formula; symmetry; system; theory; result
α-SrSiO3; C2/c; Ni substituting for Si (site 2 of 2), 1 in 6; r2SCAN0; "calculated gap between filled and empty levels 3.287 eV; net spin moment of the cell 4 μB; largest spin moment on one atom 2.175 μB"
Sr₂Pd₃InSn₄; P-4m2; neutral Pd-site vacancy (8-fold site), 30-atom supercell, referenced to the pure elements; r2SCAN; defect formation energy 1.21 eV
ordered In₀.₆Ga₀.₄Te; C2/m; Sb at the In position (site 1 of 2), with 11.1% antimony; PBEsol; density of states within about 0.4 eV of the Fermi level 0.420 states/eV per atom
EuAu₅; P6/mmm; Sr at the Eu position, 1 out of 6; PBEsol; "lattice constant a 5.535 Å; lattice constant c 4.612 Å; mean distance from the doped site to its 18 nearest neighbours 3.477 Å; change in volume per atom 0.218 %"